DFT results

Task: estimate the r2SCAN+rVV10 result for orthorhombic RuCoAl (No. 63) (+0.8% biaxial strain in the (001) plane).
Answer: total magnetic moment per atom 0.9 μB/atom

Task: estimate the MS2 result for rhombohedral Zr₂VAl₃ (No. 166) (-2.4% uniaxial strain along [0001]).
Answer: total magnetic moment per atom 0.2 μB/atom